zinc selenide was studied in DFT-PBE (remark: of the electrons alone, at long wavelengths), where its index of refraction equals 2.72 and its double refraction equals 0.000. Experiment gives ZnSe (F-43m) a refractive index of 2.4 (mean value).
potassium metavanadate (Pbcm) was studied in DFT-r2SCAN (remark: of the electrons alone, at long wavelengths), where its index of refraction equals 1.77 and its double refraction equals 0.126. Experimentally, it has a refractive index of 1.842 (at 589 nm, middle principal value) and a size of the birefringence of 0.142.
Within PBE0, STGS (P321) (remark: of the electrons alone, at long wavelengths) is found to have an index of refraction of 1.76 and a double refraction of 0.0488.
Within DFT-r2SCAN, rhombohedral perovskite praseodymium aluminate (remark: of the electrons alone, at long wavelengths) is found to have an index of refraction of 2.07 and a double refraction of 0.0214.
Within DFT-HSE06, barium manganite (P63mc) (r2SCAN+rVV10 optimized structure) (remark: on the structure from r²SCAN+rVV10, of the electrons alone, at long wavelengths) is found to have an index of refraction of 2.14 and a double refraction of 0.479.
Within r2SCANh, Li2GeO3 (Cmc21) (remark: of the electrons alone, at long wavelengths) is found to have an index of refraction of 1.67 and a double refraction of 0.0317. When it is measured, the refractive index is 1.73 (orthorhombic, at 589 nm, single value).
Within DFT-HSE06, gamma-copper(I) chloride (using the r²SCAN-relaxed structure) (remark: on the structure from r²SCAN, of the electrons alone, at long wavelengths) is found to have an index of refraction of 1.94 and a double refraction of 0.000. Experimentally, it has a refractive index of 1.93 (visible light).
double perovskite NbAlCa2O6 was studied in HSEsol (remark: of the electrons alone, at long wavelengths), where its index of refraction equals 2.00 and its double refraction equals 0.0138.
rutile MgF2 (P42/mnm) was studied in revPBE (remark: of the electrons alone, at long wavelengths), where its index of refraction equals 1.41 and its double refraction equals 0.0135. As measured, it has a refractive index of 1.38 (tetragonal, anisotropic) and a size of the birefringence of 0.012 (single crystal, at 589.3 nm).
zinc-blende InP (F-43m) was studied in RPBE (remark: of the electrons alone, at long wavelengths), where its index of refraction equals 3.44 and its double refraction equals 0.000. Measurements on it find a refractive index of 3.41 (at the band gap energy).
Within r2SCAN+rVV10 with independent particles and G0W0's gap, at long wavelengths, rock-salt strontium selenide (r2SCAN+rVV10 optimized structure) is found to have an index of refraction of 2.06 and a double refraction of 0.000. In the lab, it shows a refractive index of 2.22 (at 589 nm).
Within DFT (LDA), orthorhombic iodine (remark: of the electrons alone, at long wavelengths) is found to have an index of refraction of 4.49 and a double refraction of 4.23. When I (Cmce) is measured, the refractive index is 3.34 (at 1800 nm).